## bare W(110) versus amorphous Si3N4 with 4.3 NH2 and 4.3 NH per nm², initial uptake of bis(diethylamino)silane after the inhibitor (dimethylamino)trimethylsilane (100 Pa; a full layer wherever it stays), precursor at 10 Pa
transition-state theory on r2SCAN+rVV10 (no better than guessing on published processes) results
remark: this method missed its lab check on sticking probabilities; first steps on ideal surfaces, not a film's selectivity; one patch of a glass that a learned potential made; the slab has a lower form; this approach missed its lab check on selectivity; uptake on W(110) is rough
log10 uptake rate on W(110) minus log10 uptake rate on Si3N4 at 150 °C: 9.5
log10 uptake rate on W(110) minus log10 uptake rate on Si3N4 at 250 °C: 7.7
log10 uptake rate on W(110) minus log10 uptake rate on Si3N4 at 350 °C: 6.4